Crystal, Space group, Case, Theory, Remark, Result
calcium iron chloride CaFe2Cl8, C2/c, -, r2SCAN+U+rVV10, -, shear modulus 5 GPa; Young's modulus 13 GPa
Sr3ScCrO6, R-3c, "temperature: 300, mass of: Cr, mass: 69.7", "Boltzmann equation in PET-OMat, on a structure that the potential relaxed and DFT didn't, with Cr's mass set to 69.7", without scattering by spins, "lattice thermal conductivity along b at 300 K by the Boltzmann equation in a learned potential, with one element's mass changed 4.33 W/(m K); lattice thermal conductivity along c at 300 K by the Boltzmann equation in a learned potential, with one element's mass changed 9.24 W/(m K)"
Ti-W-Tc compound Ti2WTc, Fm-3m, -, "r2SCAN, with independent particles", -, film's extinction coefficient k at 193 nm 2.79; film's refractive index n at 193 nm 1.03; thickness for an optical density of 3 at 193 nm 40 nm
niobium boride Nb3B2, P4/mbm, -, r2SCAN+rVV10, -, volume 12.6 Å³ per atom